First-principles data

Within r²SCAN+rVV10, a surface Ge atom (bonded to 3 Ge, and to S of the adsorbate; 0.5 Å below the adsorbate-free surface's top heavy atom) beside the adsorbed product of the step H2S → SH* + H* (H2S dissociates at a bond to H) on bare (100)-oriented germanium surface with asymmetric dimers in a primitive (2×2) pattern (coverage 0.78 per nm²) (remark: the product may have lower forms) is found to have a minimum bond distance r<sub>min</sub>(Ge–Ge) of 2.46 Å, a longest Ge–Ge bond length of 2.51 Å and a Ge(surface)-S(adsorbate) bond distance of 2.25 Å.